DFT results

Within r2SCAN with spin–orbit coupling, electrons in the conduction band of Ba2SiSe4 (space group P21/m) is found to have a Seebeck coefficient at 300 K (doping 1e+18 per cm³) of -540 μV/K, a Seebeck coefficient at 300 K (doping 1e+19 per cm³) of -343 μV/K, a Seebeck coefficient at 300 K (doping 1e+20 per cm³) of -157 μV/K and a Seebeck coefficient at 300 K (doping 1e+21 per cm³) of -50 μV/K.
Within r2SCAN meta-GGA, Y3GaS6 (space group Cmc21) (at 300 K) is found to have a cubic forces at classical thermal displacements percent of harmonic of 18, a four phonon percent of heat carrying phonons scattering of 4 and a tunnelling percent of conductivity of 7.
AgCu2TaS4 (space group P-42m) (calculated at 300 K) was studied in r2SCAN meta-GGA, where its lattice thermal conductivity within one 100 nm grain (a) equals 1.9 W/(m K), its lattice thermal conductivity within one 100 nm grain (b) equals 1.9 W/(m K) and its lattice thermal conductivity within one 100 nm grain (c) equals 1.3 W/(m K).
cubic strontium nickel tungstate was studied in r2SCAN+U (remark: has imaginary modes), where its most imaginary phonon frequency equals -119 cm-1 and its highest phonon frequency equals 875 cm-1.
Electrons in the conduction band of ordered AlSb0.5As0.5 (space group P-4m2) was studied in HSE06 with spin–orbit coupling, where its Seebeck coefficient at 300 K (doping 1e+18 per cm³) equals -288 μV/K, its Seebeck coefficient at 300 K (doping 1e+19 per cm³) equals -120 μV/K and its Seebeck coefficient at 300 K (doping 1e+20 per cm³) equals -54 μV/K.
Ba2CrNbO6 (space group P63/mmc) (at 300 K) was studied in r2SCAN+U, where its cubic forces at classical thermal displacements percent of harmonic equals 14, its four phonon percent of heat carrying phonons scattering equals 4 and its tunnelling percent of conductivity equals 10.
Within r2SCAN meta-GGA, Ca2ZnSnO5 (space group Cmc21) is found to have a highest polar longitudinal frequency of 694 cm-1.
Ca3AsN (space group Pnma) was studied in HSE06 with spin–orbit coupling, where its undoped carriers of each sign (900 K) equals 1.7e+15 per cm³.